Calculated properties

PBEsol gives In3AlAs2Sb2 [Pmm2] a lowest zone-centre optic mode frequency (negative when imaginary) of 34.37 cm-1.

r²SCAN+D3(BJ) predicts that Be4Se3O [Amm2] has a lowest zone-centre optic mode frequency (negative when imaginary) of -373.8 cm-1, a mean electronic dielectric constant ε_∞ of 5.241 and an isotropically averaged refractive index n(λ → ∞) of 2.289.

PBEsol gives CaPt3Si [I4mm] a lowest zone-centre optic mode frequency (negative when imaginary) of 99.76 cm-1, a phonon-induced electrical resistivity parallel to the basal plane at 300 K of 18.72 μΩ-cm, a phonon contribution to the c-axis resistivity at 300 K of 15.97 μΩ-cm, an e-ph coupling constant of 0.162 and an electron mean free path at 300 K of 17.93 nm.

HSE06 gives ZrNi6Si4 [P-6m2] a lowest zone-centre optic mode frequency (negative when imaginary) of 123.3 cm-1.